| compound | symmetry | case | functional | remark | result |
|---|---|---|---|---|---|
| Y$_6$UO$_{12}$ | No. 148 | holes | HSE06 + SOC | The holes are so heavy that they may hop rather than move in bands, which the calculation assumes | Seebeck coefficient α for a doping density of 1e+18/cm³ at 600 K 831 μV K⁻¹; Seebeck coefficient α for a doping density of 1e+19/cm³ at 600 K 633 μV K⁻¹; Seebeck coefficient α for a doping density of 1e+20/cm³ at 600 K 434 μV K⁻¹; Seebeck coefficient α for a doping density of 1e+21/cm³ at 600 K 234 μV K⁻¹ |
| Ba$_2$AuInO$_4$ | No. 123 | holes | HSE06 + SOC | - | Seebeck coefficient α for a doping density of 1e+18/cm³ at 600 K 574 μV K⁻¹; Seebeck coefficient α for a doping density of 1e+19/cm³ at 600 K 377 μV K⁻¹; Seebeck coefficient α for a doping density of 1e+20/cm³ at 600 K 192 μV K⁻¹; Seebeck coefficient α for a doping density of 1e+21/cm³ at 600 K 103 μV K⁻¹ |
| SbSiTe3 | R-3 | holes | HSE06 + SOC | - | Seebeck coefficient α for a doping density of 1e+18/cm³ at 600 K 560 μV K⁻¹; Seebeck coefficient α for a doping density of 1e+19/cm³ at 600 K 367 μV K⁻¹; Seebeck coefficient α for a doping density of 1e+20/cm³ at 600 K 184 μV K⁻¹; Seebeck coefficient α for a doping density of 1e+21/cm³ at 600 K 57 μV K⁻¹ |
| Mg$_4$ZrN$_4$ | No. 2 | conduction electrons | HSE06 + SOC | - | Seebeck coefficient α for a doping density of 1e+18/cm³ at 600 K -457 μV K⁻¹; Seebeck coefficient α for a doping density of 1e+19/cm³ at 600 K -263 μV K⁻¹; Seebeck coefficient α for a doping density of 1e+20/cm³ at 600 K -100 μV K⁻¹ |
| CuAu-ordered Ga$_2$SbAs | - | holes | HSE06 + SOC | - | Seebeck coefficient α for a doping density of 1e+18/cm³ at 600 K 469 μV K⁻¹; Seebeck coefficient α for a doping density of 1e+19/cm³ at 600 K 295 μV K⁻¹; Seebeck coefficient α for a doping density of 1e+20/cm³ at 600 K 141 μV K⁻¹ |
| Cu2HgSiTe2S2 | C2 | holes | r²SCAN + SOC | The undoped crystal's own electrons and holes change the coefficient by 10 μV/K or more up to 10¹⁸ per cm³ at 600 K and up to 10¹⁹ at 900 K, and the second set's often at heavier doping and lower temperature too. Those values, of which some even have their sign reversed, hang on the gap, and on giving electrons and holes the same relaxation time. r2SCAN usually makes a gap too narrow. HSE06 gives these bands a gap of 0.96 eV | Seebeck coefficient α for a doping density of 1e+18/cm³ at 600 K 224 μV K⁻¹; Seebeck coefficient α for a doping density of 1e+19/cm³ at 600 K 355 μV K⁻¹; Seebeck coefficient α for a doping density of 1e+20/cm³ at 600 K 206 μV K⁻¹; Seebeck coefficient α for a doping density of 1e+21/cm³ at 600 K 115 μV K⁻¹ |
| La$_4$As$_2$O$_4$S$_5$ | No. 1 | holes | r²SCAN + SOC | - | Seebeck coefficient α for a doping density of 1e+18/cm³ at 600 K 711 μV K⁻¹; Seebeck coefficient α for a doping density of 1e+19/cm³ at 600 K 512 μV K⁻¹; Seebeck coefficient α for a doping density of 1e+20/cm³ at 600 K 313 μV K⁻¹; Seebeck coefficient α for a doping density of 1e+21/cm³ at 600 K 109 μV K⁻¹ |
| monoclinic Cu$_2$SiS$_3$ | - | holes | HSE06 + SOC | - | Seebeck coefficient α for a doping density of 1e+18/cm³ at 600 K 603 μV K⁻¹; Seebeck coefficient α for a doping density of 1e+19/cm³ at 600 K 406 μV K⁻¹; Seebeck coefficient α for a doping density of 1e+20/cm³ at 600 K 222 μV K⁻¹; Seebeck coefficient α for a doping density of 1e+21/cm³ at 600 K 111 μV K⁻¹ |